VFe2Ni5 in I4/mmm by GGA-PBEsol (remark: doubtful) -> bulk modulus B 219 GPa
AgPd4Sn in F-43m by r²SCAN -> bulk modulus B 134 GPa
NiAgPd$_2$In$_2$ in P3m1, #156 by GGA-PBEsol -> bulk modulus B 145 GPa
Cd$_3$ZnS$_2$Te$_2$ in P3m1, #156 by SevenNet-0 (machine-learned potential) -> bulk modulus B 41 GPa